Computed values

When the band of the symmetric C-H stretch of CH3 bonded to Si (3 modes per cell) at the reacting site after the step O-H* + SiMe3(NMe2) → O-SiMe3* + HNMe2 on α-quartz SiO2(10-10) with 7.6 vicinal silanols per nm² (1.3 nm² cell) is calculated with HSE06-D3(BJ) (remark: such values missed their lab check in r2SCAN+rVV10; the product may have lower forms), the harmonic band position averaged over modes with intensities as weights is 3047 1/cm.
When chlorine at the Σ17 (530)[001] symmetric tilt boundary of bcc W (one impurity atom per 0.88 nm²) is calculated with RPBE (remark: only its sign in r2SCAN was checked against measurements), the effect of solute on work of separation, per solute atom, Rice-Wang (positive = cohesion-enhancing, negative = embrittling), without solute rearrangement to other surface sites is -4.35 eV.
When Bi incorporated on the Ga sublattice in wurtzite GaN (P6_3mc, #186) (net charge +2 e) is calculated with DFT-r2SCAN, the Bi–N interatomic distance (3 closest N neighbours) is 2.11 angstrom, the longitudinal force constant ΦL(Bi–N) for the 3 N atoms nearest to Bi is 13.5 eV/Å², the Bi–N distance (4th nearest N atom) is 2.12 angstrom and the k_stretch(Bi–N) for the 4th nearest N is 12.5 eV/Å².
We ran DFT-r2SCAN on an O atom (bonded to 4 Zn; 3.32 Å from the defect) at interstitial H (charge -1; as a hydroxyl; nearest metals Zn at 2.5 Å, Ga at 2.5 Å, Zn at 2.6 Å, Ga at 2.7 Å and Zn at 2.8 Å) in amorphous In-Ga-Zn-O (In:Ga:Zn = 1:1:2) (remark: such values missed their lab check; a learned potential made the glass; metals trap two of the electrons, and in HSE06 such forms are almost never as stable as charge +1; includes a lasting rearrangement of the glass) and found that its C_Q (e²qQ/h) of ¹⁷O is 3.05 MHz and its asymmetry ηQ of the quadrupole coupling tensor is 0.82.
When the reaction Si-H* + Al(OMe)3 → Si-Al(OMe)2* + MeOH (ligand exchange on a hydrogen-ended surface) on Si(100)-(2×1), with one H on each dimer atom (1.18 nm² cell) is calculated with r²SCAN+rVV10 (remark: not checked against measurements), the energy change on reactant adsorption (adsorbed minus separated) is -0.62 eV, the overall reaction energy ΔE (isolated reactants → isolated products) is 0.65 eV, the energy of the adsorbed products relative to the separated reactants, prior to desorption is -0.62 eV and the desorption energy E_des of the gaseous product is 1.27 eV.
When a single Ta adatom at an A step (with a square microfacet) of Pt(111) is calculated with transition-state theory on RPBE with PBEsol's prefactor (remark: the same calculation in r2SCAN+rVV10 missed its lab check on barriers; the adatom is metastable, as it's lower once it enters or rearranges the surface), the hop-over (roll-over) step-descent rate per path at 25 °C is 1.2e-10 s⁻¹, the hop-over (roll-over) step-descent rate per path at 100 °C is 3.7e-06 s⁻¹, the hop-over (roll-over) step-descent rate per path at 250 °C is 0.50 s⁻¹ and the hop-over (roll-over) step-descent rate per path at 400 °C is 350 s⁻¹.
When the reaction F* + H* → HF(g) (recombinative desorption) at facing atoms of two dimer rows (Si-F and Ge-H) on otherwise hydrogen-terminated Si(001)-2×1 surface (slab area 2.36 nm² per cell) is calculated with r²SCAN+rVV10, the zero-point vibrational energy correction to the activation barrier is -0.07 eV.
We ran DFT-HSE06 on Mo on Ti's site in rutile TiO2 (P42/mnm) (charge -1, spin 3/2, about D2h symmetry, nucleus: Mo with 6 O at 2.05 to 2.06 Å, part of the defect and with the most spin) and found that its spin density integrated over the atom's Voronoi cell is 2.177 electrons, its spin-up minus spin-down s occupation in the atom's PAW sphere is 0.009 electrons, its p-projected spin magnetization within the atom's PAW sphere is -0.003 electrons, its d-orbital spin population in the atom's PAW sphere is 1.974 electrons and its f component of the site's PAW-sphere spin magnetisation is 0.002 electrons.
We ran DFT-r2SCAN on Hf0.5Zr0.5O2, tetragonal, S.G. P42/nmc, cation sites 3.12% Sr and 6.25% Ta (zero external stress, random alloy modelled by one Zr15Hf14Ta2SrO64 SQS) (remark: the same calculation in r2SCAN+rVV10 missed its lab check; the tetragonal cell is distorted, and is tetragonal only on average) and found that its energy relative to the polar o-phase (Pca2_1) is 35.0 meV per formula unit.
We ran r²SCAN on an unrelaxed geometry taken from a crystal on gaseous Mo(C11H19N2)4 (C11H19N2 has SMILES CC(C)(C)c1cc(C(C)(C)C)[n-]n1) (from the C2/c polymorph, 2 formula units per primitive cell) and found that its energy difference E(S = 0) minus E(S = 1) is 64 kJ mol⁻¹ and its energy difference E(S = 2) minus E(S = 1) is 366 kJ mol⁻¹.
We ran DFT-r2SCAN on Co substituted on the Al site at the Al3Sc (L1₂) Σ3 (112)[1-10] symmetric tilt boundary (0.61 solute atoms/nm²) (remark: not checked against measurements) and found that its E_seg at the most stable site vs. the same site type in bulk Al3Sc (negative if bound) is -0.21 eV.
When the reaction Cu* + Cl* + Hacnac(g) → Cu vacancy + Cu(acnac)(g) + HCl(g) (acnac = 4-iminopent-2-en-2-olate) at a top Cu atom (originally bonded to 3 Cl) on CuCl(110) surface (1.60 nm^2 surface supercell) is calculated with RPBE//r²SCAN+rVV10 (remark: r2SCAN+rVV10 missed its lab check on which materials etch; the whole slab distorted, so it may not be the real surface), the overall reaction energy per removed atom is 1.81 eV.